Crystal  Symmetry  Case  Theory  Remark  Result
Al₄NiPtRu₂(110) surface  #123  4.3 Å thick  HSE06  doubtful  density of states within about 0.2 eV of the Fermi level 0.521 states/eV per atom
S₄Se₄Sn₃Ta  #6  2D form, 3-layer stack  LDA  doubtful  density of states within about 0.2 eV of the Fermi level 0.231 states/eV per atom
AsNi₅Zn₂(100) surface  #139  7.2 Å thick  r2SCAN+rVV10  doubtful  density of states within about 0.2 eV of the Fermi level 0.823 states/eV per atom
Ni₃S₂(0001) surface  #155  7.0 Å thick  r2SCAN  -  density of states within about 0.2 eV of the Fermi level 0.992 states/eV per atom
IrPdRh  #164  -  PBEsol  -  density of states within about 0.2 eV of the Fermi level 1.273 states/eV per atom
Co₅Fe(101̄0) surface  #164  13.6 Å thick  HSE12s  doubtful: the cells may differ in a second way, such as a distortion that only some of them made, so their differences needn't come from the stated change  density of states within about 0.2 eV of the Fermi level 0.218 states/eV per atom; spin polarisation near the Fermi level 7.53 %; largest spin moment on one atom 3.385 μB
Cu₃NiPt  #44  -  r2SCAN+rVV10  -  density of states within about 0.2 eV of the Fermi level 0.622 states/eV per atom
Fe8Al2Si  C2/m  (001) surface, 10.6 Å film  PBEsol  -  density of states within about 0.2 eV of the Fermi level 1.036 states/eV per atom; spin polarisation near the Fermi level -2.12 %; largest spin moment on one atom 2.528 μB
InSn₅  #65  -  HSE06  doubtful  density of states within about 0.2 eV of the Fermi level 0.412 states/eV per atom
In₂TaTi₃(110) surface  #123  9.3 Å thick  HSE06  -  density of states within about 0.2 eV of the Fermi level 0.917 states/eV per atom
Ca2Mg3Ag  P63/mmc  (10-10) surface, 10.5 Å film  LDA  -  density of states within about 0.2 eV of the Fermi level 0.785 states/eV per atom
Ga₂NiY(001) surface  #63  6.6 Å thick  r2SCAN  -  density of states within about 0.2 eV of the Fermi level 0.799 states/eV per atom